Calculated properties

Calculations on tetragonal strontium zirconium rhenium oxide (Sr2ZrReO6) (I4/m, tetragonal) with r²SCAN yield a calculated direct gap E_g^dir of 1.19 eV.

Calculations on orthorhombic sodium titanium oxide (Na2TiO3) (Cmc2_1, orthorhombic) with HSE06 yield a calculated direct gap E_g^dir of 5.94 eV.

With r2SCAN+U, we obtain for cubic magnesium hafnium oxide (Mg2HfO4) (Fd-3m, cubic) a calculated direct gap E_g^dir of 5.40 eV.

With HSE06, we obtain for cubic Cl3GeLi (P2_13, cubic) a calculated direct gap E_g^dir of 4.51 eV.